Computed values

Crystal & Space group & expt. & Theory & Result \\
\hline
Be₅Te₄Se & I4̄, tetragonal & - & r²SCAN+rVV10 & density 4.96 g/cc; energy relative to competing phases 17 meV/atom; atomization energy per atom 3.76 eV atom⁻¹ \\
SiSe2 & I-4 & SiSe2 (phase not stated): density = 3.665 g/cm³, cohesive energy = 3.61 eV per atom (heats of formation) & r2SCAN & density 2.27 g/cc; energy relative to competing phases 28 meV/atom; atomization energy per atom 3.74 eV atom⁻¹ \\
ZnS & P4₂/mnm, tetragonal & ZnS (phase not stated): cohesive energy = 3.18 eV per atom (printed per chemical bond, four bonds per atom pair); ZnS (α, P63mc): density = 3.98 g/cm³ (300 K) & r2SCAN & density 3.93 g/cc; energy relative to competing phases 51 meV/atom; atomization energy per atom 3.14 eV atom⁻¹ \\
CdSnAsP & I2₁2₁2₁, orthorhombic & - & r²SCAN+rVV10 & density 5.27 g/cc; energy relative to competing phases 4 meV/atom; atomization energy per atom 3.02 eV atom⁻¹ \\
Mg₁₄GeO₁₃ & R3̄m, rhombohedral & - & r2SCAN & density 3.72 g/cc; energy relative to competing phases 38 meV/atom; atomization energy per atom 5.05 eV atom⁻¹; Fermi-level density of states 0.02 per eV per atom \\
Mg2Ni9Zn2Ga6 & R-3m & - & r2SCAN & density 7.42 g/cc; energy relative to competing phases 9 meV/atom; atomization energy per atom 3.77 eV atom⁻¹; Fermi-level density of states 0.42 per eV per atom \\
CaMg₄PdCd & Cmcm, orthorhombic & - & r2SCAN & density 3.81 g/cc; atomization energy per atom 2.33 eV atom⁻¹; Fermi-level density of states 0.42 per eV per atom \\
Cu₃TiO₄ & C2/m, monoclinic & - & r²SCAN+U & density 5.29 g/cc; energy relative to competing phases 20 meV/atom \\